Computed values

Y4NiCd (F-43m) by DFT (PBE) → largest spin moment on one atom 0.000 μB
rutile nickelous fluoride (P4_2/mnm, #136), +1.6% uniaxial strain along [110], other dimensions held by DFT (PBEsol) → largest spin moment on one atom 1.619 μB, energy relative to the unstrained cell 1.400 meV/atom, uniaxial stress, positive in tension 3.475 GPa; vs observed: unstrained NiF2 (tetragonal, P42/mnm): ordered moment = 2 μB (for Ni, 23 K)